Q: What does GGA-PBEsol give for SrMg2Cu [R3m]?
A: The elastic Debye temperature θD is 226.8 K.

Task: estimate the SG4 result for InZrHf2C [P4/mmm, tetragonal].
Answer: DOS within ~0.2 eV of EF 0.486 states/eV per atom

Q: What does GFN1-xTB (tight binding) give for AlGa3PAs3 [P3m1, trigonal] (+2% (0001) biaxial strain, out-of-plane dimension fixed)?
A: The lowest zone-center optical phonon frequency (negative if imaginary) is 43.58 cm^-1.

Task: estimate the DFT-LDA result for AgCuF6 [R-3].
Answer: enthalpy of formation -1.28 eV atom⁻¹